DFT results

BaAgAl2 (Cmcm, orthorhombic) | DFT-r2SCAN | interband ε2 at 3 eV: 14 | interband ε2 at 5 eV: 4.0
WAl14 (P42/mnm, tetragonal) | DFT-r2SCAN | interband ε2 at 0.5 eV: 191 | interband ε2 at 0.75 eV: 127 | interband ε2 at 1 eV: 95 | interband ε2 at 1.25 eV: 77 | interband ε2 at 1.5 eV: 58 | interband ε2 at 2 eV: 44
Nb3V2Si3 (P63/mcm, hexagonal) | DFT-r2SCAN | interband ε2 at 3 eV: 18 | interband ε2 at 5 eV: 8.7
RuPtGa2 (P4/mmm, tetragonal) | DFT-r2SCAN | interband ε2 at 0.5 eV: 18 | interband ε2 at 0.75 eV: 18 | interband ε2 at 1 eV: 21 | interband ε2 at 1.25 eV: 20 | interband ε2 at 1.5 eV: 17 | interband ε2 at 2 eV: 20
Ni2Rh2GeSi (Pmc21, orthorhombic) | DFT-r2SCAN | interband ε2 at 3 eV: 16 | interband ε2 at 5 eV: 8.5
Sc5NiIn4 (P4/mmm) | DFT-r2SCAN | interband ε2 at 0.5 eV: 42 | interband ε2 at 0.75 eV: 29 | interband ε2 at 1 eV: 21 | interband ε2 at 1.25 eV: 17 | interband ε2 at 1.5 eV: 15 | interband ε2 at 2 eV: 15
MgNiIr (Imma) | DFT-r2SCAN | interband ε2 at 0.5 eV: 98 | interband ε2 at 0.75 eV: 73 | interband ε2 at 1 eV: 49 | interband ε2 at 1.25 eV: 44 | interband ε2 at 1.5 eV: 39 | interband ε2 at 2 eV: 25
Sr2PdAl4Si3 (P-4m2, tetragonal) | DFT-r2SCAN | interband ε2 at 0.5 eV: 80 | interband ε2 at 0.75 eV: 32 | interband ε2 at 1 eV: 28 | interband ε2 at 1.25 eV: 27 | interband ε2 at 1.5 eV: 25 | interband ε2 at 2 eV: 18
LaRhGa5 (P4/mmm, tetragonal) | DFT-r2SCAN | interband ε2 at 3 eV: 13 | interband ε2 at 5 eV: 8.3
Hf4In5Al (P4/m, tetragonal) | DFT-r2SCAN | interband ε2 at 0.5 eV: 58 | interband ε2 at 0.75 eV: 34 | interband ε2 at 1 eV: 28 | interband ε2 at 1.25 eV: 25 | interband ε2 at 1.5 eV: 23 | interband ε2 at 2 eV: 21
Sc6As3P2S (C2/m, monoclinic) | DFT-r2SCAN | interband ε2 at 3 eV: 11 | interband ε2 at 5 eV: 8.8
Ca4CuAu (C2/c) | DFT-r2SCAN | interband ε2 at 3 eV: 2.5 | interband ε2 at 5 eV: 3.5
Ag6AuZn5 (Immm) | DFT-r2SCAN | interband ε2 at 3 eV: 6.7 | interband ε2 at 5 eV: 3.7
LiTi2O4 (P2/m) | r²SCAN+U | interband ε2 at 0.5 eV: 7.0 | interband ε2 at 0.75 eV: 6.2 | interband ε2 at 1 eV: 5.5 | interband ε2 at 1.25 eV: 3.5 | interband ε2 at 1.5 eV: 2.0 | interband ε2 at 2 eV: 0.59
Hf4C2TeS (P-6m2, hexagonal) | DFT-r2SCAN | interband ε2 at 0.5 eV: 43 | interband ε2 at 0.75 eV: 35 | interband ε2 at 1 eV: 31 | interband ε2 at 1.25 eV: 29 | interband ε2 at 1.5 eV: 25 | interband ε2 at 2 eV: 13
ZrIr6Ga5 (Cmmm, orthorhombic) | DFT-r2SCAN | interband ε2 at 3 eV: 16 | interband ε2 at 5 eV: 10
Ca2Pt3ZnAl4 (P-4m2) | DFT-r2SCAN | interband ε2 at 3 eV: 5.1 | interband ε2 at 5 eV: 6.7
LaPt2P2 (P4/nmm, tetragonal) | DFT-r2SCAN | interband ε2 at 0.5 eV: 36 | interband ε2 at 0.75 eV: 32 | interband ε2 at 1 eV: 28 | interband ε2 at 1.25 eV: 20 | interband ε2 at 1.5 eV: 15 | interband ε2 at 2 eV: 15
Ca8AuIn2 (C2/m, monoclinic) | DFT-r2SCAN | interband ε2 at 3 eV: 4.9 | interband ε2 at 5 eV: 3.4
La8Si5Sb (I-4, tetragonal) | DFT-r2SCAN | interband ε2 at 3 eV: 13 | interband ε2 at 5 eV: 7.9
Ba3Ir4Sn4 (I-43m, cubic) | DFT-r2SCAN | interband ε2 at 3 eV: 14 | interband ε2 at 5 eV: 6.1
TaPt5Cu2 (I4/mmm, tetragonal) | DFT-r2SCAN | interband ε2 at 0.5 eV: 63 | interband ε2 at 0.75 eV: 45 | interband ε2 at 1 eV: 34 | interband ε2 at 1.25 eV: 39 | interband ε2 at 1.5 eV: 43 | interband ε2 at 2 eV: 31
Ni5Ga2Al (I4/mmm, tetragonal) | DFT-r2SCAN | interband ε2 at 0.5 eV: 58 | interband ε2 at 0.75 eV: 37 | interband ε2 at 1 eV: 49 | interband ε2 at 1.25 eV: 35 | interband ε2 at 1.5 eV: 26 | interband ε2 at 2 eV: 15
RbLiSnSb2 (I-4m2, tetragonal) | r²SCAN+rVV10 | interband ε2 at 0.5 eV: 5.2 | interband ε2 at 0.75 eV: 8.4 | interband ε2 at 1 eV: 4.9 | interband ε2 at 1.25 eV: 2.9 | interband ε2 at 1.5 eV: 2.5 | interband ε2 at 2 eV: 4.0
Ni3Ge (I4/mmm, tetragonal) | DFT-r2SCAN | interband ε2 at 0.5 eV: 47 | interband ε2 at 0.75 eV: 41 | interband ε2 at 1 eV: 39 | interband ε2 at 1.25 eV: 34 | interband ε2 at 1.5 eV: 29 | interband ε2 at 2 eV: 16
Ti4MnCo (P4/mmm) | DFT-r2SCAN | interband ε2 at 0.5 eV: 54 | interband ε2 at 0.75 eV: 34 | interband ε2 at 1 eV: 29 | interband ε2 at 1.25 eV: 30 | interband ε2 at 1.5 eV: 27 | interband ε2 at 2 eV: 23
YPt2Zn3 (P6/mmm, hexagonal) | DFT-r2SCAN | interband ε2 at 0.5 eV: 52 | interband ε2 at 0.75 eV: 26 | interband ε2 at 1 eV: 23 | interband ε2 at 1.25 eV: 23 | interband ε2 at 1.5 eV: 14 | interband ε2 at 2 eV: 6.6
TaNb (Cmmm, orthorhombic) | DFT-r2SCAN | interband ε2 at 0.5 eV: 21 | interband ε2 at 0.75 eV: 7.4 | interband ε2 at 1 eV: 7.4 | interband ε2 at 1.25 eV: 9.0 | interband ε2 at 1.5 eV: 9.4 | interband ε2 at 2 eV: 10
MgIn2Sn (P4mm, tetragonal) | DFT-r2SCAN | interband ε2 at 0.5 eV: 124 | interband ε2 at 0.75 eV: 110 | interband ε2 at 1 eV: 78 | interband ε2 at 1.25 eV: 52 | interband ε2 at 1.5 eV: 41 | interband ε2 at 2 eV: 20
Y2RhIr4B4 (Fmmm, orthorhombic) | DFT-r2SCAN | interband ε2 at 3 eV: 12 | interband ε2 at 5 eV: 9.0
Sc3ZrGa12 (P4/mmm, tetragonal) | DFT-r2SCAN | interband ε2 at 3 eV: 16 | interband ε2 at 5 eV: 11
La2Pt2Si (Immm, orthorhombic) | DFT-r2SCAN | interband ε2 at 3 eV: 11 | interband ε2 at 5 eV: 10